DFT results

r2SCAN gives interstitial H (charge -1; with two electrons trapped on metals) in amorphous ternary oxide containing indium and gallium in a mole ratio of 1 to 5 (remark: not checked against measurements; a learned potential made the glass; with the core hole its sign may differ; some sites may ionize in a larger cell; some sites aren't minima in HSE06; most sites include a lasting rearrangement of the glass; most sites are probably less stable than at charge +1) a 1σ spread of the initial-state O 1s core-level shift over 33 defect sites, each averaged over O within 4 Å of the defect excluding hydroxyl O, referenced to the same atoms without the defect of 0.09 eV.
r2SCAN predicts that an O vacancy (charge +2) in low-density a-InGaZnO₄ (ρ = 5.24 g/cm³) (remark: not checked against measurements; a learned potential made the glass; with the core hole its sign may differ; some sites aren't minima in HSE06; most sites include a lasting rearrangement of the glass) has a 1σ scatter of initial-state O 1s core-level binding-energy shifts over 35 sites, each averaged over the O within 4 Å of the defect, with respect to the same atoms in the defect-free structure of 0.20 eV.
r2SCAN predicts that interstitial H (charge -1) in amorphous In-Ga-Zn oxide (In:Ga:Zn = 1:2:1) (remark: not checked against measurements; a learned potential made the glass; with the core hole its sign may differ; most sites include a lasting rearrangement of the glass; most sites probably have a lower form) has a 1σ scatter of initial-state O 1s core-level binding-energy shifts over 31 sites, each averaged over the O within 4 Å of the defect, with respect to the same atoms in the defect-free structure of 0.12 eV.